Computed values

Formula & Symmetry & Case & Method & Remark & Result \\
\hline
an adatom of O on free-standing monolayer ZrNCl (β) & - & - & hybrid DFT (HSE06) & the same atoms are lower as another defect; not checked against measurements & binding energy of the free neutral atom to the sheet (positive if bound) 1.19 eV \\
low-cristobalite SiO$_2$(101) (single-silanol coverage: 4.9 nm⁻²) & - & band of the rock of CH3 bonded to Si (mixed with the antisymmetric Si-C stretch of CH3 bonded to Si; the 4th highest in wavenumber of 4 such; one mode per cell) at the reacting site after the step O-H* + SiMe3Cl → O-SiMe2Cl* + CH4, A$_{cell}$ = 1.6 nm² & rev-vdW-DF2 & not checked against measurements; the product may have lower forms & out-of-plane IR intensity per cell 0.0 km/mol \\
amorphous Ga2O3 & - & O atom (bonded to 4 Ga at 1.83 to 2.09 Å), defect-free, quenched sample 3 & r2SCAN with semicore states & such values missed their lab check; a learned potential made the glass & ¹⁷O quadrupole coupling C_Q (eQV_zz/h) -3.11 MHz \\
WSi$_2$(112) (tetragonal, Si termination) with F on one top-plane Si site & - & fluorine relaxes away from the ideal site & rev-vdW-DF2 & this method missed its lab check on pure metals & substitution energy ΔE$_{sub}$ (F source: HF gas minus 0.5 H$_2$, Si sink: solid Si) -0.21 eV; ΔE$_{seg}$ (this site minus the equivalent site at 4.4 Å depth) -3.54 eV \\
amorphous Ta$_2$O$_5$ film surface with an areal OH density of 4.7/nm² & - & reaction O-H* + MoOF4 → O-MoF4(OH)*, slab cell with a surface area of 1.27 nm² & optB88-vdW//r2SCAN+rVV10 & not checked against measurements; one patch of a glass that a learned potential made; other bonds change too; the slab has a lower form & reaction energy to the adsorbed products relative to the separated reactants (annealed surface) -1.55 eV \\
cyclo-CH(CH$_3$)CH$_2$CH$_2$CH$_2$CH$_2$_ads at the Pt(111) surface & - & - & r2SCAN+rVV10//rev-vdW-DF2 & the same calculation in rev-vdW-DF2 missed its lab check & surface binding energy of the adsorbate, E$_b$ (negative if bound) -0.98 eV; energy of formation from CH$_4$(g) and H$_2$(g) 3.58 eV \\
low-density amorphous InGaZnO$_4$ (5.53 g/cm³) & - & In atom (neighbours O at 2.04, 2.15, 2.22 and 2.35 Å; H at 1.72 Å; nearest metal Ga at 3.29 Å; 1.72 Å from the defect) at interstitial H (charge -1; as H on metal; nearest metals In at 1.7 Å, Zn at 2.7 Å, In at 2.7 Å, Zn at 3.9 Å and Ga at 3.9 Å) & HSE06 on r2SCAN geometries & such values missed their lab check, which had only other elements; a learned potential made the glass; usually not the lowest form at this charge; includes a lasting rearrangement of the glass & nuclear quadrupole interaction constant C_Q(¹¹⁵In) -508 MHz; quadrupole asymmetry parameter η 0.09 \\
amorphous In-Ga-Zn-O (In:Ga:Zn = 1:1:4) & - & In atom (bonded to 6 O; 3.53 Å from the defect) at an O vacancy holding two H (charge 0; as two H on metals; the missing O was bonded to 1 In and 3 Zn; nearest metals Zn at 1.9 Å, Zn at 2.1 Å, Zn at 2.3 Å, In at 2.6 Å and Zn at 3.1 Å) & DFT (r2SCAN) & not checked against measurements; a learned potential made the glass; with the core hole its sign may differ & In 1s binding energy shift in the initial-state approximation, relative to the In mean in the pristine film -0.42 eV; initial-state indium 1s core-electron binding energy minus that of the same atom without the defect 0.15 eV \\
the gas-phase ion-pair formation e⁻ + CuF(vtms) → CuF⁻ + SiMe3(vinyl)⁺ + e⁻ & - & vtms: vinyltrimethylsilane & B2GP-PLYP-D3(BJ)//ωB97X-D3(BJ) & not checked against measurements & 0 K thermochemical threshold energy 10.04 eV \\
amorphous In-Ga-Zn-O (In:Ga:Zn = 5:1:6) & - & O atom (bonded to 1 In, 1 Ga and 1 Zn; 3.28 Å from the defect) at an O vacancy holding one H (charge +1; as H on metal; the missing O was bonded to 2 In and 2 Zn; nearest metals Zn at 2.0 Å, In at 2.2 Å, Zn at 2.2 Å, In at 2.3 Å and Ga at 3.7 Å) & HSE06 on r2SCAN geometries & such values missed their lab check; a learned potential made the glass & ¹⁷O quadrupole coupling C_Q (eQV_zz/h) 6.41 MHz \\
Ru(0001) at a terrace loading of 4.0 Cl/nm² & - & etch step *RuCl + *Cl → RuCl2(g) (the Ru is an adatom, and takes Cl from the terrace), A = 1.01 nm² per surface cell & r2SCAN+rVV10 & not checked against measurements; a higher saddle may lie on the way; the open-shell product is less sure & overall energy barrier, desorption included (largest energy rise from any state to any later state) 4.82 eV \\
elementary step CCC(C)O* + * → CCO* + C2* on Mo(110) & - & - & rev-vdW-DF2 & - & C···C distance in the TS, breaking bond 1.83 Å; TS imaginary mode frequency with a frozen slab (absolute value) 392 1/cm; q$_{Bader}$(ads) at the TS -2.24 e; E$_{ZPE}$(TS) − E$_{ZPE}$(IS) -0.04 eV \\
cyclo[C(CH)CCHCHCH] adsorbed on Al/Sc-terminated Al3Sc(111) & - & - & r2SCAN+rVV10//rev-vdW-DF2 & the same calculation in rev-vdW-DF2 missed its lab check & energy of formation from CH$_4$(g) and H$_2$(g) 7.27 eV \\
gas-phase dissociation of the weakly bound complex BCl$_3$(NH$_3$)⁻ into BCl$_2$(NH$_3$) and Cl⁻ & - & - & ωB97M-V//ωB97X-D3(BJ) & not checked against measurements; the ion is at best metastable; a dipole-bound anion wouldn't show in this basis & energy of dissociation at 0 K 1.18 eV \\
interstitial H in amorphous In2O3 & - & 180-atom sample no. 7, Fermi level at the conduction band minimum, against ½H2 & DD-PBE0 & a learned potential made the glass; the activation energy is too high, to judge by measurements & E$_f$ + E$_m$ (lowest formation energy, long-range migration barrier), q = +1 0.04 eV \\
α-aluminium oxide & No. 167 & N$_{O}$–Cl$_{O}$ pair, charge +2, atom: Al with 3 O at 1.73 to 1.77 Å, 1 N at 2.11 Å and 1 Cl at 2.14 Å, 2.1 Å from the defect & r2SCAN ΔSCF & such values missed their lab check, which had only other elements & ΔE$_B$(Al 2p) relative to the perfect crystal 1.06 eV; initial-state Al 2p binding-energy shift with respect to the pristine crystal 1.17 eV; final-state contribution to the Al 2p core-level shift relative to the perfect crystal -0.11 eV \\
gaseous In(NCO)2 & - & name: bis(isocyanato)indium & ωB97X-D3(BJ) & - & energy of zero-point vibrations 0.703 eV; harmonic frequency of the softest vibrational mode 28 1/cm; highest ν$_{harm}$ 2318 1/cm \\
Si$_4$O$_5$N$_2$ layer on the (001) surface of silicon & - & Si atom (bonded to 1 O at 1.64 Å, 2 N at 1.77 to 1.79 Å and 1 Si at 2.56 Å; 1.4 Å from the defect's centre; 2.0 Å into the amorphous Si4O5N2 from the interface) at an O vacancy (charge 0; 2.7 Å into the amorphous Si4O5N2 from the interface) in a stack & hybrid DFT (HSE06) & one small model of the interface & IAO-derived net atomic charge q(Si) in the ground state 1.22 e \\
near-interface oxygen vacancy in a-SiO$_2$/a-InGaZnO$_4$ & - & d = 3.1 Å from interface 2 into a-InGaZnO$_4$, first shell 1 Ga / 1 In / 1 Zn & hybrid DFT (HSE06) & one site in one model; a metastable level; the glass itself may hold the carrier; this method missed its lab check & E − E$_V$ of amorphous InGaZnO$_4$ for the vertical +1 → 0 transition 3.15 eV; lattice relaxation energy following the vertical +1 → 0 transition 0.89 eV; E − E$_V$ of amorphous InGaZnO$_4$ for the vertical 0 → +1 transition 1.19 eV; lattice relaxation energy following the vertical 0 → +1 transition 1.07 eV; configuration-coordinate difference ΔQ between the +1 and 0 charge states 5.1 amu^½ Å \\
reactant complex of the gas-phase reaction Hf(MeCp)2(CH3)2 + Si(OH)2(OSiH3)2 → Hf(OSi(OH)(OSiH3)2)(MeCp)(CH3)2 + MeCpH & - & singlet; second reactant: a molecular model of a geminal silanol; surface modeled: silica; MeCpH: 1-methylcyclopentadiene & r2SCAN-D4//ωB97X-D3(BJ) & not checked against measurements & enthalpy change from the free reactants at 298 K -29.1 kJ/mol \\
Al-terminated Al$_3$Ti(110) with an adlayer of NH$_3$ & - & lateral cell area: 1.4 nm² & harmonic free energies on RPBE//rev-vdW-DF2 & not checked against measurements; rough, and ignores reactions & thermodynamic equilibrium coverage (T = 200 °C, p = 10 Pa NH$_3$) 0.0 per nm²; thermodynamic equilibrium coverage (T = 300 °C, p = 10 Pa NH$_3$) 0.0 per nm²; thermodynamic equilibrium coverage (T = 400 °C, p = 10 Pa NH$_3$) 0.0 per nm² \\
vitreous Al$_2$SiO$_5$ & - & one H2O molecule, most stable site in a single supercell, center 2.23 Å from the nearest unperturbed host atom, shortest guest–host distance d(H–O) = 1.61 Å & rev-vdW-DF2 on r2SCAN+rVV10 geometries & not checked against measurements; a learned potential made the glass; bonds of the glass change; for the intact gas, which may also react with the glass & incorporation energy E$_{inc}$ (free-gas reference, negative means bound) -1.60 eV \\
free-standing HfO$_2$ slab (parent phase: monoclinic P21/c, orientation: (001), cation layers: 6) & - & 1 O per face in a 26 Å² surface unit cell, each replaced with 2 Cl & HSE06 on r2SCAN+rVV10 geometries & not checked against measurements; the k-mesh can miss a band edge & electron affinity E$_{vac}$ − E$_C$ (bulk E$_C$, avg. of both faces) 3.46 eV \\
gaseous WCl5(NH3) & - & - & PBE0-D3(BJ) & - & shortest W–Cl bond distance between the central atom and a ligand 2.243 Å; longest W–Cl coordination distance at the W center 2.319 Å; W-N bond distance, center to ligand 2.258 Å; IAO charge on the central W 1.29 e; QTAIM atomic charge q(W) at the central atom 2.38 e \\